First-principles data

beta-gallium oxide (space group C2/m), $\mathrm{Au_{Ga}}$ defect, 6-fold O-coordinated Ga site, mean distance 2.00 Å, total magnetic moment 0 μB for q = +2 and 1 μB for q = +1 / HISS (remark: this method missed its lab check) / transition level ε(2+/+) measured from the VBM: 1.86 eV / transition level ε(2+/+) measured down from the CBM: 3.53 eV
tetragonal strontium titanate (space group I4/mcm), $\mathrm{Cd_{Ti}}$ defect, total magnetic moment 1 μB for q = +1 and 0 μB for q = 0, metastable configuration at q = 0 / DD-r²SCAN (remark: depends on the cell's size; may include a distortion of the host itself; such values missed their lab check) / vertical emission energy for radiative capture of an electron by the defect in charge state +1: 1.53 eV / vertical optical transition energy for hole ionization at q = +1: 2.22 eV
gas-phase ion-pair formation e⁻ + MgCp(OSiMe3) → MgCp⁺ + OSiMe3⁻ + e⁻ / B2GP-PLYP-D3(BJ)//ωB97X-D3(BJ) (remark: not checked against measurements) / thermochemical onset at 0 K: 8.70 eV
In-Ga-O in the amorphous phase (In:Ga at. ratio 2:1), O atom (bonded to 1 In and 2 Ga; 3.25 Å from the defect) at interstitial H (charge +1; as a hydroxyl; nearest metals Ga at 2.4 Å, In at 2.6 Å, Ga at 2.7 Å, In at 2.7 Å and Ga at 2.8 Å) / r²SCAN (remark: such values missed their lab check; a learned potential made the glass) / ¹⁷O C_Q: 5.21 MHz / EFG tensor asymmetry: 0.20
In-Ga-O in the amorphous phase (In:Ga at. ratio 3:1), In atom (neighbours O at 2.07, 2.11, 2.14 and 2.34 Å; H at 1.73 Å; nearest metal In at 3.45 Å; 1.73 Å from the defect) at interstitial H (charge -1; as H on metal; nearest metals In at 1.7 Å, In at 2.0 Å, In at 3.0 Å, In at 3.3 Å and In at 3.4 Å) / HSE06 on r²SCAN geometries (remark: such values missed their lab check, which had only other elements; a learned potential made the glass; usually not the lowest form at this charge) / C_Q (e²qQ/h) of ¹¹⁵In: -251 MHz / EFG tensor asymmetry: 0.35
reactant complex of the gas-phase reaction MoO2(acac)2 + SiH3NHSiH3 → MoO2(N(SiH3)2)(acac) + Hacac, singlet; second reactant: a molecular model of an imide bridge; surface modeled: silicon nitride; Hacac: acetylacetone (enol), acac: acetylacetonate / ωB97X-D3(BJ) / Mo–O separation for the bond that undergoes scission in the reaction: 2.00 Å / Mo-O MBO (bond broken on reaction): 0.92 / H–N separation for the bond that undergoes scission in the reaction: 1.02 Å / H-N MBO (bond broken on reaction): 0.86 / r_Mo–N (bond formed during the reaction): 4.45 Å / Mayer bond index of the Mo-N bond that the reaction creates: 0.00
bixbyite In2O3 (space group Ia-3), Al on In's site next to Zn on In's site, charge 0, spin 1/2, on the In site with 6 O at a mean 2.18 Å and the In site with 6 O at a mean 2.19 Å, about C1 symmetry, nucleus: In with 6 O at 2.12 to 2.24 Å, 2.24 Å from the atom with the most spin / HSE06 (remark: a lower, rearranged state exists) / NQCC of ¹¹⁵In: -162 MHz / asymmetry parameter of the electric-field-gradient (EFG) tensor: 0.33 / Voronoi spin population of the atom: -0.007 electrons / N$_{s}$↑ − N$_{s}$↓ in the atom's PAW sphere: -0.004 electrons / net p-electron spin within the atom's projector augmented-wave sphere: -0.005 electrons
the gas-phase dissociative electron attachment e⁻ + InCpCl2 → InCpCl⁻ + Cl / r²SCAN-D4//ωB97X-D3(BJ) (remark: not checked against measurements) / thermochemical onset at 0 K: 0.70 eV
amorphous multicomponent oxide with In, Ga and Zn cations in a mole ratio of 1:1:2, O atom (neighbours Zn at 1.87 Å (which has 4 O), Zn at 1.90 Å (4 O), In at 2.09 Å (5 O)), defect-free, melt-quenched sample 8, broadened by 1 eV, energy scale aligned to the experimental peak of ZnO / LAK with a full core hole on r²SCAN geometries (remark: not checked against measurements; a learned potential made the glass) / absolute height of the 1st of 5 peaks in the oxygen K-edge absorption spectrum: 1.00 Mb / peak absorption cross section at the oxygen K edge (2nd peak out of 5): 0.82 Mb / peak absorption cross section σ$_{peak}$ at the oxygen K edge (3rd peak out of 5): 0.77 Mb / peak absorption cross section σ$_{peak}$ at the oxygen K edge (4th peak out of 5): 0.41 Mb / peak absorption cross section σ$_{peak}$ at the oxygen K edge (5th peak out of 5): 0.36 Mb
GaF$_{3}$(01$\bar{1}$2) slab at its fivefold-coordinated site, ligand transfer F* + Ga(CH3)3 → CH3* + GaF(CH3)2, which hands CH3 to a top Ga atom (originally bonded to 5 F), lateral cell area of 2.01 nm² / HSE06-D3(BJ)//r²SCAN+rVV10 (remark: not checked against measurements) / reaction energy ΔE = E(separated products) − E(separated reactants): 0.23 eV / final-state energy before desorption, relative to the separated reactants: -1.91 eV / desorption energy of the volatile product: 2.14 eV
Bi_Cu at the fcc Cu Σ9 (221)[1$\bar{1}$0] symmetric tilt grain boundary, 1 Bi atom per 0.39 nm² of GB, loaded normal to the GB at 0 K, lateral dimensions fixed, 80-site bicrystal, minimum width 5.1 Å, GB spacing 12 Å, strain relative to the clean bicrystal length, tension positive / r²SCAN / normal stress σ at a strain of 0%: -5.8 GPa / normal stress σ at a strain of 6%: 3.7 GPa / normal stress σ at a strain of 9%: 7.7 GPa / normal stress σ at a strain of 12%: 9.9 GPa / normal stress σ at a strain of 13.5%: 10.0 GPa / normal stress σ at a strain of 14.25%: 10.0 GPa
third intermediate in the aqueous cleavage of the Si-N bond of SiF3-NHSiF3 (a cluster model of silicon nitride) by acid hydrolysis with H3O⁺, 3 further explicit waters, etchant at 1 mol/L, associative path; at this point: adduct / ωB97M-V/SMD//B3LYP-D4 / Wiberg bond index of the Si–N bond to the leaving group: 0.37 / IAO partial charge of the central Si: 2.04 e / intrinsic atomic orbital (IAO) charge of the departing nitrogen: -1.00 e / Wiberg bond order of the new Si–O bond: 0.70
wurtzite GaN (space group P63mc), Pd on Ga's site, charge +1, spin 1, about C3v symmetry, nucleus: Ga with 4 N at 1.93 to 1.98 Å, 3.18 Å from the atom with the most spin, mean of 3 alike / DD-PBE0 on HSE06 geometries / nuclear quadrupole coupling constant (NQCC) of gallium-69: 14.0 MHz / Voronoi spin population of the atom: -0.001 electrons
the reaction Ru(Me-amd)2(CO)2(g) + 17/3 O3(g) → Ru(s) + 6 CO2(g) + 4 HCN(g) + 7 H2O(g), Me-amd: N,N'-dimethylacetamidinate / RPBE//rev-vdW-DF2 (remark: this method missed its lab check, putting depositions too far uphill) / electronic energy of reaction: -38.85 eV / reaction free energy at 200 °C with each gas at 1 bar: -46.11 eV / reaction free energy at 300 °C with each gas at 1 bar: -47.57 eV / reaction free energy at 400 °C with each gas at 1 bar: -49.02 eV
clean Mo(100) + 2.5 F/nm², recoil ejection of F from the surface, primary knock-on atom F in the topmost position, 2 F–Mo bonds to the slab, directed along the normal toward vacuum, 0.79 nm² cell, 0 K / r²SCAN molecular dynamics (remark: this method missed its lab check on differences between elements' cohesive energies; the fragment may still share charge with the slab where its flight was stopped; from the kinematics of one elastic head-on hit from behind, so not a sputtering threshold) / minimum He ion energy needed to transfer the threshold recoil energy: 9.97 eV / minimum Ne ion energy needed to transfer the threshold recoil energy: 5.74 eV / minimum Ar ion energy needed to transfer the threshold recoil energy: 6.56 eV / minimum Kr ion energy needed to transfer the threshold recoil energy: 9.51 eV / minimum Xe ion energy needed to transfer the threshold recoil energy: 13.0 eV / critical electron-beam energy for recoil ejection: 47.4 keV
gaseous GeCl2(NH2)2 / ωB97X-D3(BJ) / dipole moment: 1.84 D